## bare ruthenium(10-10), full inhibitor layer of aniline (bound by aniline → C6H6N* + ½ H2), 0.92 nm² slab cell, inhibitor loading 3.3 molecules/nm²
r²SCAN+rVV10 results
remark: this form may be reached only by further steps
work function: 3.46 eV

## clean TiN(100) surface, inhibitor layer of pinacolborane (bound by HBpin → HBpin*), 1.78 nm² slab cell, inhibitor loading 0.6 molecules/nm²
r²SCAN+rVV10 results
remark: its electronic state is in doubt
work function: 2.59 eV

## bare tantalum(110), inhibitor layer of aniline (bound by aniline → C6H6N* + ½ H2), 1.23 nm² slab cell, inhibitor loading 0.8 molecules/nm²
r²SCAN+rVV10 results
work function: 4.08 eV